Simulation summary

LuYRu₂Si₂ (space group P4mm, #99)
functional: PBEsol+DMFT
largest lasting magnetic moment of any d shell in the paramagnetic regime: 0.076 μB
largest unscreened (instantaneous) d-shell local moment: 1.423 μB
m*/m_band: 1.044